compound & space group & method & result & observed \\
\hline
Ag1 O2 Y1 & C2/m & DFT-r2SCAN & crystallographic density Dx 5.759 g/cm3; mean nearest-neighbour distance 2.113 Å; lattice parameter along the a axis 6.068 Å; lattice constant b 3.503 Å; unit cell dimension c 6.528 Å; β angle of the conventional unit cell 108.1 ° & - \\
ordered Ti₀.₅Hf₀.₅ & P4/mmm & DFT-PBEsol & crystallographic density Dx 9.933 g/cm3; mean nearest-neighbour distance 2.920 Å; lattice parameter along the a axis 3.520 Å; unit cell dimension c 3.054 Å; mean distance d_avg of the 8 nearest atoms from the Hf site 2.920 Å & - \\
Al4 Hg1 S1 Sb4 & R3m & DFT-HSE06 & crystallographic density Dx 4.788 g/cm3; mean nearest-neighbour distance 2.586 Å; lattice parameter along the a axis 4.345 Å; unit cell dimension c 52.66 Å; mean distance d_avg of the 4 nearest atoms from the Hg site 2.705 Å & - \\
Lu2 Se3 & R3̄c & DFT-r2SCAN & crystallographic density Dx 7.210 g/cm3; mean nearest-neighbour distance 2.772 Å; lattice parameter along the a axis 7.005 Å; unit cell dimension c 19.08 Å; mean distance d_avg of the 6 nearest atoms from the Lu site 2.805 Å & - \\
SnSi3 & P-3m1 & DFT-r2SCAN & crystallographic density Dx 3.586 g/cm3; mean nearest-neighbour distance 2.421 Å; lattice parameter along the a axis 4.027 Å; unit cell dimension c 13.39 Å; mean distance d_avg of the 4 nearest atoms from the Sn site 2.549 Å & - \\
Hf3 In1 V2 & Cmmm & DFT-r2SCAN & crystallographic density Dx 10.59 g/cm3; mean nearest-neighbour distance 2.881 Å; lattice parameter along the a axis 4.828 Å; lattice constant b 14.31 Å; unit cell dimension c 3.416 Å; mean distance d_avg of the 12 nearest atoms from the V site 3.079 Å & - \\
Mg1 Ni4 Sb1 & C2/m & DFT-r2SCAN & crystallographic density Dx 8.190 g/cm3; mean nearest-neighbour distance 2.545 Å; lattice parameter along the a axis 4.311 Å; lattice constant b 8.361 Å; unit cell dimension c 4.326 Å; β angle of the conventional unit cell 98.00 ° & - \\
BaPb4SnS6 & C2/m & DFT-HSE06 & crystallographic density Dx 6.456 g/cm3; mean nearest-neighbour distance 2.919 Å; lattice parameter along the a axis 7.420 Å; lattice constant b 12.73 Å; unit cell dimension c 7.362 Å; β angle of the conventional unit cell 109.2 ° & - \\
In1 Ir1 Rh1 Ti1 & F4̄3m & DFT-r2SCAN & crystallographic density Dx 12.07 g/cm3; mean nearest-neighbour distance 2.734 Å; lattice parameter along the a axis 6.315 Å; mean distance d_avg of the 8 nearest atoms from the Rh site 2.734 Å & - \\
NbZr3 & Pmm2 & DFT-PBEsol & crystallographic density Dx 7.288 g/cm3; mean nearest-neighbour distance 2.978 Å; lattice parameter along the a axis 3.543 Å; lattice constant b 4.739 Å; unit cell dimension c 4.974 Å; mean distance d_avg of the 12 nearest atoms from the Nb site 3.118 Å & - \\
Cd1 Fe1 Rh1 Sc1 & F4̄3m & DFT-r2SCAN & crystallographic density Dx 8.000 g/cm3; mean nearest-neighbour distance 2.772 Å; lattice parameter along the a axis 6.403 Å; mean distance d_avg of the 8 nearest atoms from the Fe site 2.772 Å & - \\
Li1 Rb1 S2 Zn1 & C2/c & DFT-r2SCAN & crystallographic density Dx 3.301 g/cm3; mean nearest-neighbour distance 2.582 Å; lattice parameter along the a axis 7.533 Å; lattice constant b 11.18 Å; unit cell dimension c 6.327 Å; β angle of the conventional unit cell 123.1 ° & - \\
Al1 Rh1 Sr2 & R3m & DFT-r2SCAN & crystallographic density Dx 3.812 g/cm3; mean nearest-neighbour distance 2.884 Å; lattice parameter along the a axis 4.269 Å; unit cell dimension c 25.27 Å; mean distance d_avg of the 3 nearest atoms from the Rh site 2.465 Å & - \\
Pb2 S1 Sn1 Te2 & P3̄m1 & DFT-r2SCAN & crystallographic density Dx 7.290 g/cm3; mean nearest-neighbour distance 3.099 Å; lattice parameter along the a axis 4.453 Å; unit cell dimension c 10.88 Å; mean distance d_avg of the 6 nearest atoms from the Sn site 3.170 Å & - \\
Ga2 Mg1 O4 & Cmcm & DFT-HSE06 & crystallographic density Dx 5.774 g/cm3; mean nearest-neighbour distance 1.967 Å; lattice parameter along the a axis 2.872 Å; lattice constant b 9.515 Å; unit cell dimension c 9.586 Å; mean distance d_avg of the 6 nearest atoms from the Ga site 1.996 Å & Ga2 Mg1 O4 (spinel, Fd-3m): density 5.298 g/cm³ (X-ray density) \\
NaAgS & F-43m & DFT-r2SCAN & crystallographic density Dx 4.399 g/cm3; mean nearest-neighbour distance 2.713 Å; lattice parameter along the a axis 6.266 Å; mean distance d_avg of the 4 nearest atoms from the Ag site 2.713 Å & - \\